| crystal | symmetry | theory | width of the transparency window above the lowest plasmon [eV] | spectral width of the hyperbolic region [eV] | chroma C* | L* | a* (+ red, − green) | colour coordinate b* |
|---|---|---|---|---|---|---|---|---|
| Ta$_3$WS$_8$ | P6$_3$/mmc | r2SCAN meta-GGA | 0.97 | 0.57 | 9 | 57 | -1 | -9 |
| rock-salt mercury(II) telluride | Fm$\bar{3}$m | r2SCAN+rVV10 | 0.00 | 0.00 | 8 | 82 | -1 | -8 |
| Cs$_2$Ag$_3$BH$_4$ | P3m1 | r2SCAN+rVV10 | 0.41 | 1.41 | 27 | 79 | -6 | 26 |
| LiGeSb | F$\bar{4}$3m | r2SCAN meta-GGA | 0.26 | 0.00 | 0.00 | 97 | 0.00 | 0.00 |